Calculated properties

a-InGaZnO4 at a low density of 5.53 g/cm³, O atom (bonded to 4 In; 3.35 Å from the defect) at an O vacancy holding one H (charge -1; as H on metal; the missing O was bonded to 2 In and 1 Zn; nearest metals Zn at 1.7 Å, In at 1.7 Å, In at 2.3 Å, Zn at 3.2 Å and In at 3.3 Å) by HSE06 on r2SCAN geometries (remark: such values missed their lab check; a learned potential made the glass; metals trap two of the electrons, and in HSE06 such forms are almost never as stable as charge +1) -> NQCC C_Q for ¹⁷O -2.06 MHz